DFT-LDA predicts that Pb substituting for Ge in SnCoGe (space group F-43m) (1 in 8) has a D(E) averaged from about 0.4 eV below to about 0.4 eV above E$_{F}$ of 0.611 states/eV per atom.
sX-LDA gives the (11-20) surface of ordered In$_{0.4}$Al$_{0.6}$P$_{0.8}$Sb$_{0.2}$ (space group R3m) (4.1 Å thick film) a conduction band minimum below the vacuum level of 3.75 eV.
r2SCAN meta-GGA predicts that a neutral indium vacancy (VIn) (site 3 of 4) in In$_{7}$As$_{5}$Sb$_{2}$ (space group I-4m2) (28 atoms per supercell) has an average outward displacement of the defect's nearest neighbors of -0.503 angstrom and a largest displacement of a host atom of 1.180 angstrom.
HSE06 hybrid DFT gives a copper-for-zinc substitution (CuZn) in SrAu$_{2}$ZnSn (space group I-4m2) (1 out of 5) an energy of substitution of 0.35 eV.
r2SCAN meta-GGA predicts that a selenium-for-arsenic substitution (SeAs) (site 7 of 7) in InGa$_{5}$AlAs$_{7}$ (space group Cm) (1 out of 21) has a lattice parameter a of 13.48 angstrom, a b-axis lattice constant of 4.068 angstrom, a c of 12.20 angstrom, a mean distance between the dopant and its 4 nearest neighbours of 2.578 angstrom and a volumetric strain based on volume per atom of 1.106 %.
DFT (PBEsol) predicts that the (0001) surface of HfTa2Nb2 (space group R-3m) (9.5 Å film) has a workfunction of 4.09 eV.
HISS+SOC predicts that the (010) surface of Na$_{2}$TlAs (space group P2$_{1}$/m) (4.5 Å thick film) has a VBM depth below vacuum of 3.00 eV.
r2SCAN+SOC predicts that the (010) surface of Ba$_{3}$Ag$_{2}$Sn$_{2}$ (space group C2/m) (4.9 Å thick film) (remark: doubtful: it includes the strain energy of another functional's geometry) has an E$_{surf}$ of 0.62 J/m².
HSE06 hybrid DFT gives K substituting for Cs in Cs2AgAuTe2 (space group P-6m2) (1 in 8) (remark: doubtful: it includes the strain energy of another functional's geometry) an energy of substitution of 0.16 eV.
HSE12 predicts that the (001) surface of LaBiO$_{4}$ (space group C2/c) (8.3 Å thick film) has a calculated bandgap energy of 2.79 eV.
MS-B86bl predicts that a sheet of TaPtSe5 (space group Cmcm) (1 layer) (remark: doubtful) has a D(E) averaged from about 0.2 eV below to about 0.2 eV above E$_{F}$ of 0.219 states/eV per atom.
DFT (PBEsol) predicts that a neutral arsenic vacancy (VAs) (site 4 of 4) in InAl$_{5}$As$_{6}$ (space group R3) (24 atoms per supercell) (remark: doubtful) has a calculated widest DOS gap near the Fermi level E$_{F}$ of 0.289 eV.
rVV10 predicts that a sheet of GaS (space group C2/m) (3 layers) has a conduction band minimum below the vacuum level of 4.29 eV.
DFT-LDA predicts that the (100) surface of CdHg$_{2}$SeTe$_{2}$ (space group Cmc2$_{1}$) (13.5 Å thick film) has a VBM depth below vacuum of 5.37 eV.
r2SCAN+SOC gives Zr$_{2}$TiGe$_{2}$ (space group P4/mbm) a ΔH$_{f}$ of -0.85 eV/atom.
r2SCAN meta-GGA predicts that the (100) surface of ordered Sr$_{0.2}$Ca$_{0.8}$S (space group C2/m) (11.6 Å thick film) has a conduction band minimum below the vacuum level of 2.78 eV.